First-principles data

Q: What does r2SCAN give for Gd₄IrCd (F4̄3m)?
A: The electric field gradient V_zz at Cd is -2.04 ×10²¹ V/m² and the EFG asymmetry parameter η at the Cd site is 0.65.

Task: estimate the r2SCAN result for CaLa₂YS₄ (P2/m).
Answer: real part of the dielectric constant at a wavelength of 633 nm -1.1 and ε″(633 nm) 1.9

Q: What does r2SCAN give for the Mössbauer hyperfine parameters of 99Ru in Mo₂Ru₆B (Fm3̄m)?
A: The isomer shift (IS) at the Ru site relative to Ru metal is -0.01 mm/s, the signed quadrupole coupling constant (QCC) of Ru is -0.43 mm/s, the electric field gradient V_zz at Ru is -5.50 ×10²¹ V/m² and the EFG asymmetry parameter η at the Ru site is 0.00.

Q: What does HSE06 give for Rb₂DyHoTe₄ (P2/m) (remark: 4f levels left out)?
A: The computed minimum vertical gap between the valence and conduction bands is 1.94 eV.

Q: What does r2SCAN give for TiAgAl6 (P-6m2)?
A: The mean net atomic charge of Ti from Bader analysis is 0.91 e, the mean net atomic charge of Ag from Bader analysis is -1.03 e and the mean net atomic charge of Al from Bader analysis is 0.02 e.

Q: What does r2SCAN give for KAcTe2O8 (C2/m)?
A: The cell volume per atom is 15 Å^3/atom.

Task: estimate the HSE06 result for Cs₂SrTiCl₆ (Fm3̄m).
Answer: largest sphere-integrated Ti moment magnitude 1.56 μB

Q: What does r2SCAN give for RaGe₇P₁₂ (R3̄)?
A: The cell volume per atom is 22 Å^3/atom.

Q: What does HSE06 give for BaAlSiH (P3m1)?
A: The computed minimum vertical gap between the valence and conduction bands is 1.64 eV and the computed band-gap energy (incl. SOC) is 1.18 eV.

Q: What does r2SCAN give for K₃Sc₂US₆ (C2/m)?
A: The cell volume per atom is 25 Å^3/atom.

Q: What does r²SCAN+rVV10 give for Rb₃Pb₂NpSe₆ (C2/m)?
A: The electric field gradient V_zz at Pb is -1.00 ×10²¹ V/m² and the EFG asymmetry parameter η at the Pb site is 0.78.

Task: estimate the r²SCAN+rVV10 result for In₃AlTe₄ (Pmn2₁).
Answer: cell volume per atom 33 Å^3/atom